r²SCAN+rVV10 run on PtVSe2Te2 (P-3m1), lattice parameters set to TaPtSe2Te2 values finished: elastic stiffness constant C13 = 21.08 GPa, elastic stiffness constant C33 = 10.92 GPa, elastic stiffness constant C44 = 23.24 GPa, maximum spin magnetic moment on a single atom = 1.683 μ_B, Hill-averaged Poisson ratio = 0.335
GGA-PBEsol run on Al4InAs4Sb (I-4m2) finished: elastic stiffness constant C13 = 49.21 GPa, elastic stiffness constant C33 = 93.11 GPa, elastic stiffness constant C44 = 43.30 GPa, Hill-averaged Poisson ratio = 0.277, Vickers hardness (empirical model) = 5.088 GPa, longitudinal wave velocity of the polycrystalline aggregate = 5.068 km/s
GGA-PBEsol run on Hf2O (P-3m1) finished: elastic stiffness constant C13 = 128.3 GPa, elastic stiffness constant C33 = 326.5 GPa, elastic stiffness constant C44 = 117.4 GPa, Hill-averaged Poisson ratio = 0.263, longitudinal wave velocity of the polycrystalline aggregate = 4.943 km/s, aggregate shear-wave velocity V_S = 2.801 km/s
r²SCAN run on CaCoPdGe2 (I-4m2) finished: elastic stiffness constant C13 = 71.68 GPa, elastic stiffness constant C33 = 157.0 GPa, elastic stiffness constant C44 = 48.85 GPa, maximum spin magnetic moment on a single atom = 1.274 μ_B, Hill-averaged Poisson ratio = 0.284, longitudinal wave velocity of the polycrystalline aggregate = 4.878 km/s
SOGGA11 run on PdCa2H4 (I4/mmm) finished: elastic stiffness constant C13 = 22.05 GPa, elastic stiffness constant C33 = 82.98 GPa, elastic stiffness constant C44 = 27.73 GPa, Hill-averaged Poisson ratio = 0.210, longitudinal wave velocity of the polycrystalline aggregate = 4.817 km/s, aggregate shear-wave velocity V_S = 2.919 km/s
GGA-PBEsol run on BaCaAsH (P63mc) finished: elastic stiffness constant C13 = 26.79 GPa, elastic stiffness constant C33 = 31.85 GPa, elastic stiffness constant C44 = 22.65 GPa, Hill-averaged Poisson ratio = 0.293, longitudinal wave velocity of the polycrystalline aggregate = 3.739 km/s, aggregate shear-wave velocity V_S = 2.024 km/s
GGA-PBEsol run on USbS (P4/nmm) finished: elastic stiffness constant C13 = 26.80 GPa, elastic stiffness constant C33 = 181.8 GPa, elastic stiffness constant C44 = 51.37 GPa, maximum spin magnetic moment on a single atom = 2.075 μ_B, Hill-averaged Poisson ratio = 0.277
r²SCAN run on AlTa3 (P4/mmm), lattice parameters set to V3Al values finished: elastic stiffness constant C13 = 327.8 GPa, elastic stiffness constant C33 = 535.3 GPa, elastic stiffness constant C44 = 148.1 GPa, Hill-averaged Poisson ratio = 0.354, longitudinal wave velocity of the polycrystalline aggregate = 5.850 km/s, aggregate shear-wave velocity V_S = 2.778 km/s